First-principles data

Q: What does PBEsol give for the band of the bend of OH bonded to three La (mixed with the bend of OH bonded to two La; the 2nd highest in wavenumber of 3 such; 2 modes per cell) at the reacting site before the step O-H* + MoO2Cl2 → O-MoO2Cl* + HCl on hydroxylated h-La2O3(0001) slab carrying 10.0 OH groups per nm² (lateral cell size 1.2 nm²) (remark: such values missed their lab check in r2SCAN+rVV10; one of several forms of this termination)?
A: The intensity-weighted mean harmonic frequency is 766 cm^-1.

Task: estimate the RPBE on rescaled r²SCAN geometries result for a free-standing wire, 0.64 nm across and running along [110], of ScAl (space group Pm-3m, No. 221) (periodic Al4Sc4 cell of 8 atoms, current parallel to the wire, at 300 K) (remark: not checked against measurements).
Answer: Sharvin conductance at a Fermi-level offset of -0.2 eV 4.55 G₀, Sharvin conductance at a Fermi-level offset of -0.1 eV 4.52 G₀, Sharvin conductance at a Fermi-level offset of +0.1 eV 3.69 G₀ and Sharvin conductance at a Fermi-level offset of +0.2 eV 3.32 G₀

Task: estimate the rev-vdW-DF2 on r²SCAN+rVV10 geometries result for one triplet O2 molecule in vitreous CaMgSi2O6 (in the limiting constriction of one cell, whose centre lies 1.91 Å from the nearest atom of the undistorted network, shortest contact 2.16 Å for O···Mg) (remark: not checked against measurements; a learned potential made the glass; bonds of the glass change; the search can miss sites where the gas takes an electron or reacts; what the saddle joins is unconfirmed; one of the path's saddles is unconfirmed, so the barrier may be too low; the top is approximate, as no saddle converged).
Answer: permeation barrier (highest point on the lowest-barrier path through the glass, relative to the free gas) 1.68 eV and energy barrier for diffusion along the easiest path through the glass (highest point minus lowest-energy site) 1.63 eV

Task: estimate the r²SCAN+rVV10 on rescaled r²SCAN geometries result for I trapped at a vacancy of Os in OsAl (space group Pm-3m) (I next to 8 Al and 6 Os, including the vacancy's formation, I taken from I2 gas, removed Os referred to the pure element) (remark: not checked against measurements).
Answer: E_sol (no ZPE) 4.23 eV and ZPE-corrected solution energy (ZPE from r2SCAN) 4.25 eV

Q: What does r²SCAN+rVV10 give for the reaction O-H* + LaCp3 → O-La(C5H5)2* + CpH (first ligand exchange) on α-cristobalite SiO2(101) with 4.9 single silanols per nm² (1.63 nm² cell)?
A: The product bond length r(La–O) for the newly formed bond is 2.18 angstrom.

Task: estimate the LAK on r²SCAN geometries result for cubic SrTiO3 (Pm-3m) with Y on 3.7% of the Sr sites (6.2×10²⁰ cm⁻³) (periodic array of neutral dopants, at the undoped r2SCAN lattice, no spin-orbit coupling) (remark: not checked against measurements; forms that distort the whole host were lower).
Answer: zone-folding-corrected Fermi velocity ratio v_F(doped)/v_F(undoped band) 0.98, unfolded spectral weight at the Fermi wave vector k_F 99 %, projection of the band onto Y atoms at the Fermi surface 0.2 % and site-projected band weight at the Fermi surface (replaced atom, before doping) 0.1 %

Q: What does PBEsol give for W (space group Pm-3n) (A15 structure, in shear on (011) along [100], other stresses relaxed)?
A: The shear stress based on instantaneous area at a shear strain γ of 21% is 19.3 GPa, the shear stress based on instantaneous area at a shear strain γ of 24.5% is 20.2 GPa, the shear stress based on instantaneous area at a shear strain γ of 28% is 20.0 GPa and the shear stress based on instantaneous area at a shear strain γ of 31.5% is 19.8 GPa.

Q: What does r²SCAN+rVV10 give for a neutral Te atom on Si's site in clean Si(001)-(2×1) surface (2.36 nm² slab cell) (remark: a structure isn't fully relaxed)?
A: The mean nearest-neighbour Te–host distance in the ninth atomic layer is 2.65 angstrom.

Task: estimate the ωB97M-V//r²SCAN+rVV10 result for C2H6 on a free-standing WS2 monolayer (non-dissociative adsorption, θ = 0.72 nm⁻²) (remark: not checked against measurements).
Answer: adsorption energy, defined as E(adsorbate/surface) − E(surface) − E(free adsorbate) -0.24 eV

Task: estimate the HISS result for V_O + N near the interface of a-Al2O3 on a-InGaZnO4 (distance from interface 2 into the amorphous InGaZnO4: 6.6 Å) (remark: one site in one model; a lower structure may be missing; includes a wider rearrangement of the stack; an unsure charge correction; its depth differs with its charge; not checked against measurements).
Answer: E_bind of N (isolated-atom reference, positive = stable against loss of the atom), same charge +2 with and without the atom 1.47 eV

Task: estimate the HSE06 at r²SCAN's lattice result for the zirconium-silicon pair (Zr(Al)–Si(Al)) in alpha-Al2O3 (space group R-3c, No. 167) (C3 geometry, q = 0).
Answer: average distance between the defect Si atom and 3 neighboring O atoms 1.714 angstrom

Q: What does LDA give for rock-salt MgO with 2 Al and 2 Li on Mg sites in a 16-formula-unit supercell (lowest-energy configuration found, zero stress, space group P4/mmm, pseudocubic axes with a ≤ b ≤ c) (remark: the same calculation in r2SCAN+rVV10 missed its lab check)?
A: The soft-mode frequency along the a axis is 220 cm^-1, the soft TO mode frequency for E ∥ b is 217 cm^-1, the frequency of the soft mode polarized along c is 217 cm^-1, the relative contribution of the soft mode to the lattice dielectric constant along a is 0.51, the soft-mode share of the b-axis lattice permittivity is 0.32 and the soft-mode fraction of the ionic dielectric tensor component ε_ion,cc is 0.32.

Q: What does r2SCAN give for an O atom (bonded to 1 Ga and 3 Zn; 2.75 Å from the defect) at an O vacancy (charge +2; the missing O was bonded to 2 Ga and 1 Zn; nearest metals Zn at 1.6 Å, Ga at 2.2 Å, Ga at 2.6 Å, Zn at 3.2 Å and Ga at 3.3 Å) in non-crystalline Ga-Zn oxide of metal composition Ga:Zn = 1:1 (remark: such values missed their lab check; a learned potential made the glass; includes a lasting rearrangement of the glass)?
A: The oxygen-17 quadrupolar coupling C_Q is 1.42 MHz and the electric-field-gradient (EFG) asymmetry η is 0.14.

Q: What does r2SCAN give for an O atom (bonded to 3 In; to 3 In and 1 Ga without the defect; 2.27 Å from the defect) at an O vacancy (charge 0; the missing O was bonded to 3 In and 1 Ga; nearest metals Ga at 1.8 Å, In at 2.0 Å, In at 2.0 Å, In at 2.8 Å and In at 3.6 Å) in non-crystalline In-Ga oxide of metal composition In:Ga = 1:2 (remark: such values missed their lab check; a learned potential made the glass)?
A: The oxygen-17 quadrupolar coupling C_Q is 3.34 MHz and the electric-field-gradient (EFG) asymmetry η is 0.56.

Q: What does RPBE give for a single Na adatom on the Fe(100) surface (remark: the same calculation in r2SCAN+rVV10 missed its lab check on metal adatoms)?
A: The adsorption energy relative to the free atom (negative = bound) is -1.425 eV.

Q: What does HSE06 give for Ti on Hf's site next to interstitial Li in monoclinic HfO2 (space group P21/c) (in its lowest form at each charge) (remark: not checked against measurements)?
A: The shift of the defect formation energy on -1.5% hydrostatic volume change, q = +1, Fermi level pinned at the valence band maximum is -45 meV, the shift of the defect formation energy on +1.5% hydrostatic volume change, q = +1, Fermi level pinned at the valence band maximum is 16 meV, the ΔE_form (-2% biaxial strain, (001) plane, q = +1, E_F at VBM) is -265 meV, the ΔE_form (+2% biaxial strain, (001) plane, q = +1, E_F at VBM) is 146 meV, the formation energy change ΔE_form at the VBM for defect charge +1 (uniaxial stress ∥ [100], -1% strain) is -35 meV and the formation energy change ΔE_form at the VBM for defect charge +1 (uniaxial stress ∥ [100], +1% strain) is 37 meV.

Task: estimate the r2SCAN result for an O atom (bonded to 3 In and 1 Ga; 2.54 Å from the defect) at an O vacancy with one H 2.0 Å away (charge -1; as H on metal; the missing O was bonded to 1 In and 2 Ga; the metals nearest to the vacant site are In at 1.5 Å, Ga at 2.0 Å, Ga at 2.6 Å, Zn at 3.3 Å and Ga at 3.4 Å) in amorphous InGaZnO_x (In/Ga/Zn molar ratio 2/3/1) (remark: not checked against measurements; a learned potential made the glass; it may ionize in a larger cell; metals trap two of the electrons, and in HSE06 such forms are almost never as stable as charge +1; without the cell's charged background, about 0.2 eV higher per unit of positive charge; with the core hole its sign may differ).
Answer: O 1s BE shift (initial state only) vs. mean O BE of the defect-free film -0.13 eV and O 1s BE shift (initial state only, same atom, defective minus pristine) -0.18 eV

Q: What does DLPNO-CCSD(T)/CBS//B3LYP-D4 plus ωB97M-V/SMD solvation give for the aqueous oxidation of the Si-Sb bond of SiH2(OH)-SbH2 (a cluster model of antimony-doped silicon) by ClO⁻ (3 further explicit waters, etchant at 1 mol/L, a second alternative to the lowest path found, multistep oxidation) (remark: this method missed its lab check; only the oxidant's O transfer was searched, and its Cl transfer may be much faster)?
A: The largest free energy barrier at 25 °C measured from the reactants or any preceding minimum is 40.9 kJ mol⁻¹.

Q: What does rev-vdW-DF2//r²SCAN+rVV10 give for the etch reaction ZnCl2(s) + Htfac(g) → ZnCl(tfac)(g) + HCl(g) (tfac = trifluoroacetylacetonate) of bulk ZnCl2 (space group Pna21) (remark: only r2SCAN+rVV10 has a lab check's verdict)?
A: The overall ΔE per removed atom is 1.54 eV.

Q: What does TASK on r²SCAN geometries give for MgZnO2:Ge (space group Pmc2₁) with Ge substituting 6.25% of Zn, [Ge_Zn] = 1.3×10²¹ cm⁻³ (ordered alloy, charge-neutral dopants repeated periodically, cell at the pristine-host r2SCAN lattice, dopant site symmetry m (Cs), spin-orbit omitted) (remark: not checked against measurements; another form is close in energy, and other methods may prefer it)?
A: The VBM shift upon doping, with host-core alignment is 0.008 eV, the retained spectral weight at the valence band maximum (VBM) is 80 % and the VBM weight on Ge is 0.0 %.

Q: What does ωB97X-D3(BJ) give for the transition state of the gas-phase reaction Si(CH3)3(NHSi(CH3)3) + Si(NH2)(OSiH3)3 → Si(CH3)3(NH2) + Si(CH3)3(NHSi(OSiH3)3) (singlet path; second reactant: a molecular model of an amino group on oxide; surface modeled: silicon oxynitride)?
A: The length of the longer forming Si–N bond is 1.99 angstrom and the Si-N Mayer bond order of the longer forming bond is 0.70.

Task: estimate the r²SCAN+rVV10 result for a 180°-rotated stack of CdI2-type monolayer ZnBr2 on monolayer ZrS2 with AbC AcB registry (stacking sequence read from the bottom up, capital letters denote anions, lattice-matched by strain) (remark: not checked against measurements).
Answer: Γ-point valence band edge referenced to the upper vacuum level -6.755 eV, layer-resolved VBM weight (layer 1, numbered bottom to top) 100 %, layer-resolved VBM weight (layer 2, numbered bottom to top) 0.00 %, conduction band edge at M with respect to the vacuum level above the slab -5.166 eV, layer-resolved CBM weight (layer 1, numbered bottom to top) 100 % and layer-resolved CBM weight (layer 2, numbered bottom to top) 0.00 %

Task: estimate the HSE06 on r²SCAN geometries result for an O atom (bonded to 3 Ga at 1.90 to 1.91 Å) in non-crystalline Ga-Zn oxide of metal composition Ga:Zn = 5:1 (pristine, quenched model 3) (remark: such values missed their lab check; a learned potential made the glass).
Answer: oxygen-17 quadrupolar coupling C_Q 5.43 MHz

Task: estimate the r²SCAN ΔSCF on r²SCAN+rVV10 geometries result for a surface N atom (bonded to 3 Al, and to C of the adsorbate; 0.1 Å above the adsorbate-free surface's top heavy atom) beside intact adsorbed Mo(CO)6 on pristine AlN (10-10) facet (at a coverage of 1.08/nm²) (remark: its lab check passed, but had no case like this; a bond of the surface opens).
Answer: N 1s core-level binding energy (CLBE, from the surface's pre-adsorption vacuum level, aligned to one measured peak) 402.52 eV, N 1s binding energy shift relative to the substrate peak 1.41 eV, N 1s initial-state shift vs. the substrate line 1.36 eV and relaxation contribution to the N 1s chemical shift with respect to the substrate peak 0.05 eV

Q: What does harmonic transition-state theory on rev-vdW-DF2 give for the reaction AlI3* → AlI2* + I* on Al-terminated γ-TiAl(110) precovered with 4.4 N(CH3)2 per nm² (simulation cell of 1.37 nm² in the surface plane) (remark: this method missed its lab check on clean surfaces' barriers; the saddle has no imaginary mode on a rigid slab; the layer rearranges into a higher form than its reference, and a lower one may exist; any barrier to entering the layer is left out; may be too fast, as any rise to the separated fragments isn't counted)?
A: The log10 of the reactive sticking probability at 300 °C, assuming no blocking by the layer is -8.3.

Q: What does TASK on r²SCAN geometries give for P-substituted Si3Ge (P-4m2 host, 0.521% P occupancy of the Si sites, 1.9×10²⁰ dopants per cm³) (ordered alloy, neutral-dopant supercell, site adjacent to 4 Si atoms, cell held at the pristine r2SCAN lattice, -42m point symmetry at the site, spin-orbit coupling omitted) (remark: not checked against measurements; another form is close in energy, and other methods may prefer it)?
A: The number of free electrons donated by each dopant atom is 1.

Task: estimate the B3LYP-D4/C-PCM result for the aqueous cleavage of the Si-O bond of Si(CH3)2-O in the ring Si(CH3)2O(SiH2O)3 (a cluster model of a low-k organosilicate) by water (direct pathway with no adduct intermediate, in pure water, 3 extra water molecules treated explicitly) (remark: this method missed its lab check).
Answer: ΔG at 25 °C from the lower to the upper of the two points defining the ωB97M-V barrier 139.0 kJ mol⁻¹

Q: What does RPBE//r²SCAN+rVV10 give for a neutral Mg atom on Al's site in clean AlN(11-20) surface (periodic cell with a 1.07 nm² cross section) (remark: r2SCAN+rVV10 missed its lab check)?
A: The E(top layer) − E(layer 5), negative if segregation is favourable is -1.03 eV, the segregation energy from the fifth atomic layer to the second atomic layer (negative if favourable) is -0.09 eV and the segregation energy from the fifth atomic layer to the fourth atomic layer (negative if favourable) is 0.04 eV.

Q: What does HSE06 (relaxed in HSE06) give for H_i defect in amorphous Ga-Zn oxide, cation ratio Ga:Zn = 1:5 (150-atom cell, configuration 7, Fermi energy at the conduction band edge, ½H2 reference) (remark: a learned potential made the glass; the activation energy is too high, to judge by measurements)?
A: The combined formation (lowest) and long-range migration energy, E_f + E_b, in the +1 charge state is 0.39 eV.

Q: What does HSE06 on r²SCAN geometries give for a Ga atom (bonded to 5 O; to 4 O without the defect; 3.44 Å from the defect) at interstitial H (charge -1; as a hydroxyl; nearest metals Ga at 2.3 Å, Ga at 2.5 Å, Ga at 2.6 Å, Ga at 2.7 Å and Ga at 2.7 Å) in non-crystalline In-Ga oxide of metal composition In:Ga = 1:5 (remark: such values missed their lab check; a learned potential made the glass; metals trap two of the electrons, and in HSE06 such forms are almost never as stable as charge +1; includes a lasting rearrangement of the glass)?
A: The ⁷¹Ga quadrupole coupling constant (C_Q) is -8.9 MHz.

Task: estimate the one-shot HSE06 on r²SCAN+rVV10 orbitals and geometries result for a freestanding (111)-oriented ZrO2 thin film 5 cation layers thick, cut from the ferroelectric orthorhombic Pca2_1 phase (polar axis along c, 4 H2O adsorbed on each surface per 46 Å² cell) (remark: not checked against measurements; some molecules are loosely bound and turn easily; sensitive to the arrangement of H).
Answer: IE shift vs. bare film (from bulk E_v, avg. of both faces) -1.64 eV

Q: What does r²SCAN+rVV10 give for W(NtBu)2(NMe2)2 adsorbed on bare Ta(110) (coverage 0.81 per nm², intact) (remark: at best metastable, as a reacted form is lower in r2SCAN+rVV10)?
A: The net Bader charge of the adsorbate is -2.29 e and the work function shift upon adsorption is -1.83 eV.